monoclinic Ge2BiSbSe5 [Cm] | GGA-PBEsol | mean distance from Se to its 4 nearest neighbours 2.818 Å
orthorhombic Zn4Se3O [Amm2] | GGA-PBE | mean distance from Se to its 4 nearest neighbours 2.465 Å
monoclinic Cd4Se2STe [Pm] | GGA-PBEsol | mean distance from Se to its 4 nearest neighbours 2.636 Å | mean distance from S to its 4 nearest neighbours 2.547 Å
Na2H6SeSO10 [P1] | r2SCAN meta-GGA | mean distance from Se to its 4 nearest neighbours 1.655 Å
triclinic Li8SeS3O16 [P1] | r2SCAN meta-GGA | mean distance from Se to its 4 nearest neighbours 1.641 Å
Pd2TeSe3 [P21] | GGA-PBEsol | mean distance from Se to its 4 nearest neighbours 2.586 Å | mean distance from Te to its 4 nearest neighbours 2.656 Å
monoclinic Mg4SeSTe2 [Pm] | GGA-PBEsol | mean distance from Se to its 4 nearest neighbours 2.589 Å | mean distance from S to its 4 nearest neighbours 2.494 Å
orthorhombic Ti4C2Te3Se [Amm2] | rev-vdW-DF2 | mean distance from Se to its 4 nearest neighbours 2.613 Å
monoclinic ZnMg3Se2S2 [Cm] | r2SCAN meta-GGA | mean distance from Se to its 4 nearest neighbours 2.523 Å | mean distance from S to its 4 nearest neighbours 2.442 Å
MgCd4HgSe4S2 [Cm] | r2SCAN meta-GGA | mean distance from Se to its 4 nearest neighbours 2.635 Å | mean distance from S to its 4 nearest neighbours 2.564 Å
orthorhombic Na4SeSO8 [F222] | DFT-LDA | mean distance from Se to its 4 nearest neighbours 1.648 Å
monoclinic Be6TeSe5 [Cm] | DFT-LDA | mean distance from Se to its 4 nearest neighbours 2.218 Å | mean distance from Te to its 4 nearest neighbours 2.366 Å
orthorhombic Hg2Mg2Se3S [Fmm2] | GGA-PBEsol | mean distance from Se to its 4 nearest neighbours 2.612 Å
monoclinic HgCd3SeS3 [Pm] | GGA-PBE | mean distance from Se to its 4 nearest neighbours 2.660 Å | mean distance from S to its 4 nearest neighbours 2.582 Å